DFT results

According to PBE, a neutral Hᵢ center in CV₂ (space group P3̄m1) (+2.25% biaxial (0001) strain, 27-atom supercell, C-rich conditions) (remark: doubtful: it includes the strain energy of another functional's geometry) has a formation energy of -0.53 eV.

According to PBEsol, the (101̄0) surface plane of fully lithiated graphite (LiC₆) (3.7 Å thick film) has an avg. NN distance r_NN of 1.466 Å, a slab thickness between the outermost nuclei of 2.354 Å and a shortest interatomic contact of 1.288 Å.

According to PBE, the (112̄0) surface plane of Al₂AsP (space group P3m1) (11.9 Å thick film) has a specific surface energy of 0.70 J/m^2.

According to PET-OMat-S (machine-learned potential), In₃Sc₃YN₇ (space group R3m) has a C44 of 86.19 GPa and a Hill-averaged Poisson ratio of 0.254.